First-principles data

r2SCAN meta-GGA gives CuV2Se2S2 in F-43m a V-site V$_{zz}$ of -0.89 ×10²¹ V/m², an EFG asymmetry parameter η at the V site of 0.00, an absolute value of the nuclear quadrupole coupling constant of vanadium of 1.12 MHz, a highest zero-field quadrupole resonance frequency of the V nuclei of 0.239 MHz, a Se-site V$_{zz}$ of 1.30 ×10²¹ V/m² and an EFG asymmetry parameter η at the Se site of 0.00. r2SCAN meta-GGA gives NbRh in Pmma, orthorhombic an ε″ (interband, 0.5 eV) of 136, an ε″ (interband, 0.75 eV) of 76, an ε″ (interband, 1 eV) of 44, an ε″ (interband, 1.25 eV) of 32, an ε″ (interband, 1.5 eV) of 30 and an ε″ (interband, 2 eV) of 29. r2SCAN meta-GGA gives Ti$_2$NbGa$_2$ in P4/mbm, tetragonal a Ti 3d contribution to N(E$_F$) in states per eV per Ti atom of 1.30, a Nb 4d contribution to N(E$_F$) in states per eV per Nb atom of 1.31, a Ga 4s contribution to N(E$_F$) in states per eV per Ga atom of 0.004 and a Ga 4p contribution to N(E$_F$) in states per eV per Ga atom of 0.19. r2SCAN+U+rVV10 gives Ag3WBr2Cl6 in C2/m a calculated band gap including spin-orbit coupling of 0.00 eV. r2SCAN+rVV10 predicts that RbMnSb in P4/nmm, tetragonal has a 4p orbital population per Rb atom (occupied states) of 6.0, a centroid of the occupied Rb 4p PDOS (E$_{VBM}$ = 0) of -12.14 eV, a 3d orbital population per Mn atom (occupied states) of 5.4, a centroid of the occupied Mn 3d PDOS (E$_{VBM}$ = 0) of -3.16 eV, a 5s orbital population per Sb atom (occupied states) of 1.7 and a centroid of the occupied Sb 5s PDOS (E$_{VBM}$ = 0) of -8.84 eV. r2SCAN+U predicts that BaSr$_3$Co$_4$O$_{12}$ in P1, triclinic has a splitting between the top valence band and the next same-spin band of 0.01 eV. r2SCAN meta-GGA predicts that CoZnSb in Pnma, orthorhombic has a magnetic moment of 0.00 Bohr magnetons per atom. r2SCAN+rVV10 predicts that NHS$_2$O$_4$F$_2$ in P2$_1$, monoclinic has a hull distance of 75 meV per atom, a cohesive energy (E$_{coh}$) of 3.84 eV/atom and a ρ$_{calc}$ of 2.39 g/cc. r2SCAN+rVV10 predicts that CuAu$_2$InTe$_4$ in I-42m, tetragonal has a Cu-site V$_{zz}$ of -0.43 ×10²¹ V/m², an EFG asymmetry parameter η at the Cu site of 0.00, an absolute value of the nuclear quadrupole coupling constant of copper of 2.30 MHz, a highest zero-field quadrupole resonance frequency of the Cu nuclei of 1.15 MHz, an In-site V$_{zz}$ of 0.95 ×10²¹ V/m² and an EFG asymmetry parameter η at the In site of 0.00. r2SCAN meta-GGA predicts that SrBON in P21/c has a 2p orbital population per B atom (occupied states) of 1.2, a centroid of the occupied B 2p PDOS (E$_{VBM}$ = 0) of -4.09 eV, a 2p orbital population per O atom (occupied states) of 5.1, a centroid of the occupied O 2p PDOS (E$_{VBM}$ = 0) of -3.02 eV, a 2p orbital population per N atom (occupied states) of 4.4 and a centroid of the occupied N 2p PDOS (E$_{VBM}$ = 0) of -2.21 eV. r2SCAN+rVV10 gives Y$_{10}$IrSb$_5$ in Pmc2$_1$, orthorhombic an avg. Bader vol. (Y) of 19.1 Å³, an avg. Bader vol. (Ir) of 40.0 Å³ and an avg. Bader vol. (Sb) of 41.7 Å³. r2SCAN+rVV10 shifted to the HSE06 gap predicts that Cs$_3$K$_2$InCl$_6$ in C2/m, monoclinic has a long-wavelength refractive index of 1.68, a high-frequency dielectric constant of 2.82, a n(589 nm) of 1.71, a Δn (long-wavelength limit) of 0.003, a double refraction for 589 nm light of 0.003 and a constringence of 27. r2SCAN meta-GGA gives Hf3PtCu2Zn3 in P-62m a Hf 5d contribution to N(E$_F$) in states per eV per Hf atom of 1.21, a Pt 5d contribution to N(E$_F$) in states per eV per Pt atom of 0.25, a Cu 3d contribution to N(E$_F$) in states per eV per Cu atom of 0.15 and a Zn 3d contribution to N(E$_F$) in states per eV per Zn atom of 0.015. r2SCAN meta-GGA gives La3ZnAlS7 in P63 a stiffness matrix element C$_{11}$ of 111 GPa, a stiffness matrix element C$_{12}$ of 34.7 GPa, a stiffness matrix element C$_{13}$ of 47.6 GPa, a stiffness matrix element C$_{33}$ of 63.8 GPa and a stiffness matrix element C$_{44}$ of 32.7 GPa. r2SCAN meta-GGA gives LaMg$_2$InGa in I4mm, tetragonal a spectral width of the hyperbolic regime of 0.00 eV and an absorptive part ε$_2$ of the interband dielectric function averaged from 800 to 2500 nm of 40. r2SCAN meta-GGA gives Ti5MoGa3 in P63/mcm an electronic density of states at the Fermi level N(E$_F$) of 0.63 per eV per atom. r2SCAN meta-GGA predicts that Ba$_3$MgRuIrO$_9$ in P-3m1, trigonal has a V/N of 13.7 Å³/atom. r2SCAN meta-GGA predicts that ZrNiP in P6$_3$/mmc, hexagonal has a V/N of 14.7 Å³/atom. r2SCAN meta-GGA gives Ta$_2$CrCo$_3$ in R-3m, rhombohedral a 450 nm reflectance of 60 %, a 550 nm reflectance of 60 %, a 633 nm reflectance of 61 % and a 650 nm reflectance of 61 %. r2SCAN meta-GGA gives Ba$_2$PdNbO$_6$ in Fm-3m, cubic (remark: metallic, and in good metals electrons carry most of the heat) a ratio of bulk modulus to shear modulus of 5.87, a longitudinal wave speed c$_L$ of 5.27 km s⁻¹, a transverse acoustic velocity of 1.97 km s⁻¹, an average sound velocity of 2.23 km s⁻¹, a Debye characteristic temperature of 277 K and a theoretical minimum κ$_L$ of 0.89 W m-1 K-1. r2SCAN meta-GGA gives NbRh$_4$Ga$_5$ in P4/mmm, tetragonal an ε″ (interband, 3 eV) of 14 and an ε″ (interband, 5 eV) of 6.0. r2SCAN meta-GGA predicts that Sc$_7$Ge$_2$Te$_2$ in Imm2, orthorhombic has a Sc 3d contribution to N(E$_F$) in states per eV per Sc atom of 0.72, a Ge 4s contribution to N(E$_F$) in states per eV per Ge atom of 0.008, a Ge 4p contribution to N(E$_F$) in states per eV per Ge atom of 0.098, a Te 5s contribution to N(E$_F$) in states per eV per Te atom of 0.006 and a Te 5p contribution to N(E$_F$) in states per eV per Te atom of 0.057. r2SCAN meta-GGA predicts that Ba$_2$CeRuO$_6$ in Fm-3m, cubic has an average Ba Bader charge of 1.59 e, an average Ce Bader charge of 2.25 e, an average Ru Bader charge of 1.90 e and an average O Bader charge of -1.22 e. r2SCAN+rVV10 gives Cs$_3$SnSb$_3$ in Cm, monoclinic a NN Sb–Sb separation of 2.88 angstrom, a first-neighbor distance r(Sn–Sb) of 2.88 angstrom, a first-neighbor distance r(Cs–Sn) of 3.82 angstrom and a first-neighbor distance r(Cs–Sb) of 3.84 angstrom.